r2SCAN+rVV10 gives thallium mercury bromide (Tl₄HgBr₆) [P4/mnc] an electron effective mass in the ab plane of 1.6 m₀ and a c-axis electron effective mass of 0.27 m₀. r2SCAN+rVV10 gives cesium silver titanium chloride (CsAg₂TiCl₈) [P-1] an electron effective mass at 3° from [10−1] of 1.3 m₀ and an electron effective mass at 9° from the normal to the ac plane of 11 m₀. r2SCAN predicts that potassium scandium chromium selenide (K₃ScCr₂Se₆) [C2/m] has an electron effective mass at 13° from the a axis of 1.3 m₀, an electron m* (∥ b) of 1.8 m₀ and an electron effective mass along a direction 13° from the reciprocal axis c* of 3.3 m₀. r2SCAN+rVV10 gives potassium promethium silver sulfide (KPm₂AgS₄) [Cmcm] an electron effective mass along a of 0.35 m₀, an electron m* (∥ b) of 1.0 m₀ and a c-axis electron effective mass of 8.1 m₀. r2SCAN gives CePmO₂Te [I4mm] an electron effective mass in the ab plane of 1.6 m₀ and a c-axis electron effective mass of 7.7 m₀. r2SCAN gives sodium neptunium oxide (Na₃NpO₄) [Fmmm] a c-axis electron effective mass of 5.0 m₀ and an electron effective mass along a of 19 m₀. r2SCAN gives zinc beryllium selenide (ZnBeSe₂) [R3m] an electron effective mass in the ab plane of 0.39 m₀ and a c-axis electron effective mass of 0.28 m₀. r2SCAN+U gives iron ruthenium oxide (FeRuO₄) [I4₁md] an electron effective mass in the ab plane of 16 m₀ and a c-axis electron effective mass of 0.89 m₀.